| formula | symmetry | functional | remark | formation energy [eV/atom] | measured |
|---|---|---|---|---|---|
| monoclinic GaY4Si3 | Cm | HSE06 | - | -0.91 | - |
| monoclinic Hg2CdMgS4 | Cm | r2SCAN | - | -0.73 | - |
| rhombohedral Ga3BiTe6 | R3m | rVV10 | - | -0.15 | - |
| Cu4Mg2SiGeS8 | Pm | HSE06 | - | -0.80 | - |
| cubic AlCu2Ru | F-43m | SevenNet-0 (machine-learned potential) | - | -0.15 | - |
| rhombohedral Pd3ZnY2 | R-3m | r2SCAN | - | -0.79 | - |
| orthorhombic TiNbHf2N2 | Amm2 | PET-MAD-S 1.6 (machine-learned potential) | - | -1.33 | - |
| tetragonal NiPt2Hf | I4/mmm | HSE06 | doubtful: it includes the strain energy of another functional's geometry | -0.98 | - |
| Zn5InGe | P4/mmm | r2SCAN | - | 0.15 | - |
| Li2Ag2SeTe | P-6m2 | HSE06 | doubtful: it includes the strain energy of another functional's geometry | -0.60 | - |
| tetragonal In2SeBr4 | I4/mmm | LDA | - | -0.60 | - |
| tetragonal Sn3Ba4O10 | I4/mmm | LAK | doubtful: it includes the strain energy of another functional's geometry | -2.62 | - |
| CuAgBi | P63mc | HSE06 | - | 0.17 | - |
| trigonal AlNb3CN | P-3m1 | SCAN+rVV10 | doubtful: it includes the strain energy of another functional's geometry | -0.79 | - |
| monoclinic MgLiCsO2 | C2/m | MACE-MPA-0+D3(BJ) (machine-learned potential) | - | -2.11 | - |
| hexagonal PtSrP | P-6m2 | PBEsol | - | -1.12 | - |
| YNbS4 | P2/c | r²SCAN+SOC | - | -1.58 | - |
| SrPb5Se6 | C2/m | r²SCAN+SOC | - | -0.86 | - |
| Cs5H4F | R-3m | SevenNet-l3i5 (machine-learned potential) | - | -0.66 | - |
| TiTaMo2Ge2 | P4mm | SevenNet-0 (machine-learned potential) | - | -0.43 | - |
| LaYCdZn | P4mm | PBEsol | - | -0.32 | - |
| cubic Ti4SiC3 | Pm-3m | PBEsol | - | -0.45 | - |
| orthorhombic CuZn3 | Pmmm | HSE06 | doubtful: it relaxed to a cell whose proportions differ from the given one's by over 8% | -0.04 | CuZn3 (phase not stated): formation enthalpy = -30.1 kJ/mol (298 K) |
| tetragonal ZrScS | P4/nmm | r2SCAN | - | -1.36 | - |
| hexagonal GaNiY | P-6m2 | AM05 | - | -0.58 | - |
| tetragonal BiTi2Zr2Sb | I4mm | vdW-DF3-opt1 | - | -0.49 | - |
| Ti3PtN | Pmmm | HSE06 | - | -1.19 | - |
| trigonal RuFeBaO6 | P312 | LAK | - | -1.76 | - |
| monoclinic Cs2FrI2Br | Cm | r2SCAN | - | -1.94 | - |
| monoclinic Cd4BeMgSe2Te4 | C2 | PBEsol | - | -0.51 | - |
| hexagonal Zr2Hf | P6/mmm | SevenNet-0 (machine-learned potential) | - | 0.04 | - |
| orthorhombic Ga2InCo4Mn | Pmmm | SevenNet-l3i5 (machine-learned potential) | doubtful: it relaxed to a cell whose proportions differ from the given one's by over 8% | -0.10 | - |